First-principles data

Crystal  Theory  Shortest film–substrate distance [Å]  Interfacial dipole shift [eV]
ZnS(110) (F-43m) covered by Nb2B3(010) (Cmcm)  r2SCAN+rVV10  2.49  -0.570